First-principles data

We ran SevenNet-l3i5+D3(BJ) (machine-learned potential) on Bi2Se2BrCl [Pm] and found that its mean atomic volume is 30 Å3/atom. We ran DFT (r2SCAN) on Ge1 Pd1 Te1 [No. 31] and found that its mean atomic volume is 22 Å3/atom. When Nb1 Pd1 [No. 51] is calculated with hybrid DFT (HSE06), the mean atomic volume is 16 Å3/atom. We ran hybrid DFT (HSE06) on ZrNbVN3 [Cm] (remark: doubtful: it includes the strain energy of another functional's geometry) and found that its formation energy from the elements is -1.2 eV/atom. When Au1 Zn5 [No. 189] is calculated with DFT (LDA), the DOS within ~0.2 eV of EF is 0.166 states/eV per atom. We ran vdW-DF2 on Ba4PbTe5 [I4/mmm] and found that its average electron effective mass is 0.21 m0. When Pt5 Tl1 [No. 65] is calculated with PET-OMAD-S (machine-learned potential), the formation energy from the elements is 0.0 eV/atom. We ran r2SCAN+D3(BJ)-ATM on Ba4 Ge1 S4 Se4 Si1 [No. 6] (+0.75% uniaxial strain along [010]) and found that its strain energy is 0.292 meV/atom and its uniaxial stress σ (positive in tension) is 0.427 GPa. When Cd3 Mg2 Se3 Te2 [No. 160] is calculated with DFT (r2SCAN), the average electron effective mass is 0.13 m0. When Co2 Ni1 Pd1 Zr2 [No. 12] is calculated with hybrid DFT (HSE06), the minimum optical phonon frequency ω_min at the Γ point (imaginary modes negative) is 41.37 1/cm. We ran DFT (PBEsol) on C3 Ti1 V1 W1 [No. 174] and found that its speed of sound (shear waves, polycrystal) is 3.864 km/s and its Debye temperature derived from elastic moduli is 597.8 K. When N4 Nb1 Ta3 [No. 187] is calculated with SCAN, the DOS within ~0.2 eV of EF is 0.037 states/eV per atom. We ran MEAM (force field) on alpha-Ti [P63/mmc] (+3.6% shear strain between [0001] and [11-20]) and found that its strain energy is 3.009 meV/atom and its shear stress τ is 1.539 GPa. We ran PET-OMAD-S (machine-learned potential) on C2 Cd1 Ga1 V4 [No. 187] and found that its shear modulus (VRH average) is 89.59 GPa, its Young's modulus (Voigt–Reuss–Hill average) is 225.2 GPa, its elastic constant C11 is 274.8 GPa, its elastic constant C12 is 96.49 GPa, its elastic constant C13 is 96.75 GPa and its elastic constant C33 is 260.0 GPa. When Cu2 O4 Sn1 Zn1 [No. 12] is calculated with DFT (PBEsol), the formation energy from the elements is -1.1 eV/atom. When Hg1 Mg1 Te3 Zn1 [No. 25] is calculated with DFT (r2SCAN), the average electron effective mass is 0.11 m0.